Task: estimate the r2SCAN+D3(BJ) result for monoclinic HfSnPtS6 (Cm).
Answer: enthalpy of mixing ΔH_mix from the C2/m end members Sn2PtS6 and Hf2PtS6 14.63 meV atom⁻¹